## Ti₄FeZn in P4/mmm
MACE-MPA-0 (machine-learned potential) results
arithmetic mean of the Voigt and Reuss shear moduli: 61.44 GPa
Young's modulus (Voigt–Reuss–Hill average): 160.1 GPa
C11: 230.8 GPa
C12: 75.19 GPa
C13: 109.9 GPa
C33: 171.5 GPa

## PtCuPO₂ in Cmc2₁
r2SCAN results
arithmetic mean of the Voigt and Reuss shear moduli: 43.63 GPa
Young's modulus (Voigt–Reuss–Hill average): 117.6 GPa
Poisson's ratio (Voigt–Reuss–Hill average): 0.347
speed of sound (longitudinal, polycrystalline): 4.827 km/s
shear sound speed (polycrystalline): 2.335 km/s
Debye temperature Θ_D from the average sound velocity: 329.4 K

## β-cristobalite SiO2 in I-42d
rigid-ion Morse (force field) results
remark: doubtful
arithmetic mean of the Voigt and Reuss shear moduli: 53.05 GPa
Young's modulus (Voigt–Reuss–Hill average): 140.2 GPa
C11: 220.1 GPa
C12: 60.67 GPa
C13: 111.5 GPa
C33: 169.2 GPa
measured: SiO2 (amorphous): shear modulus = 30 GPa, Young's modulus = 73 GPa (bulk)

## TiWAl₁₀ in P312
PET-OMat-S (machine-learned potential) results
arithmetic mean of the Voigt and Reuss shear moduli: 76.31 GPa
Young's modulus (Voigt–Reuss–Hill average): 184.6 GPa
C11: 187.1 GPa
C12: 56.18 GPa
C13: 63.28 GPa
C33: 218.2 GPa

## Nb₃TiC₂N₂ in P3m1
PET-OMat-S (machine-learned potential) results
arithmetic mean of the Voigt and Reuss shear moduli: 131.7 GPa
Young's modulus (Voigt–Reuss–Hill average): 340.7 GPa
C11: 499.2 GPa
C12: 171.8 GPa
C13: 154.1 GPa
C33: 520.5 GPa

## Pb₂CdSnS₄ in R3̄m
SevenNet-l3i5 (machine-learned potential) results
arithmetic mean of the Voigt and Reuss shear moduli: 20.68 GPa
Young's modulus (Voigt–Reuss–Hill average): 55.48 GPa
C11: 79.78 GPa
C12: 46.85 GPa
C13: 46.80 GPa
C33: 83.81 GPa

## Sr₄ZnCdSn₄O₂S₁₂ in P4̄
MACE-MPA-0 (machine-learned potential) results
arithmetic mean of the Voigt and Reuss shear moduli: 19.37 GPa
Young's modulus (Voigt–Reuss–Hill average): 49.46 GPa
C11: 64.74 GPa
C12: 25.39 GPa
C13: 19.83 GPa
C33: 73.20 GPa

## Li3Y3Pd2PtSi3 in Imm2
PET-OMAD-S (machine-learned potential) results
arithmetic mean of the Voigt and Reuss shear moduli: 28.65 GPa
Young's modulus (Voigt–Reuss–Hill average): 78.55 GPa
Poisson's ratio (Voigt–Reuss–Hill average): 0.371
speed of sound (longitudinal, polycrystalline): 4.602 km/s
shear sound speed (polycrystalline): 2.085 km/s
Debye temperature Θ_D from the average sound velocity: 275.6 K

## PbZn2O3 in Immm, on the lattice of BaZn2O3
optB88-vdW results
arithmetic mean of the Voigt and Reuss shear moduli: 37.39 GPa
Young's modulus (Voigt–Reuss–Hill average): 99.76 GPa
Poisson's ratio (Voigt–Reuss–Hill average): 0.334
speed of sound (longitudinal, polycrystalline): 4.367 km/s
shear sound speed (polycrystalline): 2.181 km/s

## Co3AuN in P-4m2
SevenNet-0 (machine-learned potential) results
remark: not the ground state
arithmetic mean of the Voigt and Reuss shear moduli: 52.32 GPa
Young's modulus (Voigt–Reuss–Hill average): 139.8 GPa
highest Gamma-point phonon wavenumber of the calculated cell: 378.2 cm^-1
Poisson's ratio (Voigt–Reuss–Hill average): 0.336
speed of sound (longitudinal, polycrystalline): 4.264 km/s
shear sound speed (polycrystalline): 2.119 km/s

## Sc₃ZrIn₂C₂ in P3̄m1
PET-OMAD-S (machine-learned potential) results
arithmetic mean of the Voigt and Reuss shear moduli: 54.14 GPa
Young's modulus (Voigt–Reuss–Hill average): 134.1 GPa
C11: 173.0 GPa
C12: 55.76 GPa
C13: 36.10 GPa
C33: 167.6 GPa

## Sr₆CSCl₆ in P4/mmm
PBEsol results
arithmetic mean of the Voigt and Reuss shear moduli: 22.05 GPa
Young's modulus (Voigt–Reuss–Hill average): 55.56 GPa
C11: 95.75 GPa
C12: 12.04 GPa
C13: 12.79 GPa
C33: 81.09 GPa

## In₂AlF₆ in C2/m
SevenNet-0 (machine-learned potential) results
arithmetic mean of the Voigt and Reuss shear moduli: 13.21 GPa
Young's modulus (Voigt–Reuss–Hill average): 35.50 GPa
Poisson's ratio (Voigt–Reuss–Hill average): 0.344
speed of sound (longitudinal, polycrystalline): 3.554 km/s
shear sound speed (polycrystalline): 1.734 km/s
Debye temperature Θ_D from the average sound velocity: 232.3 K

## SrNiCuZn in R3m
MACE-MPA-0 (machine-learned potential) results
arithmetic mean of the Voigt and Reuss shear moduli: 25.25 GPa
Young's modulus (Voigt–Reuss–Hill average): 64.21 GPa
C11: 120.5 GPa
C12: 46.44 GPa
C13: 11.12 GPa
C33: 70.80 GPa

## Ba₂AlSiP in P2₁/m
PET-OMat-S (machine-learned potential) results
arithmetic mean of the Voigt and Reuss shear moduli: 15.47 GPa
Young's modulus (Voigt–Reuss–Hill average): 38.99 GPa
Poisson's ratio (Voigt–Reuss–Hill average): 0.260
speed of sound (longitudinal, polycrystalline): 3.627 km/s
shear sound speed (polycrystalline): 2.066 km/s
Debye temperature Θ_D from the average sound velocity: 213.1 K

## Nb₃VAu₂ in C2/m
PET-OMAD-S (machine-learned potential) results
arithmetic mean of the Voigt and Reuss shear moduli: 43.51 GPa
Young's modulus (Voigt–Reuss–Hill average): 120.6 GPa
highest Gamma-point phonon wavenumber of the calculated cell: 234.6 cm^-1
ΔE relative to the Amm2 configuration: 0.264 meV/atom
Poisson's ratio (Voigt–Reuss–Hill average): 0.385
speed of sound (longitudinal, polycrystalline): 4.381 km/s